First-principles data

NbPd2 (Immm), Nb-site In, substitution level 1/9 / r²SCAN / a-axis length 2.870 Å / unit cell dimension b 3.883 Å / lattice parameter c 8.455 Å / average of the 12 shortest interatomic distances from the doping site 2.842 Å / volume change per atom 0.819 %
Sc3Zr (P6_3/mmc), (0001)-oriented surface, d_slab = 7.6 Å / r²SCAN+D3(BJ)-ATM / electron work function 3.82 eV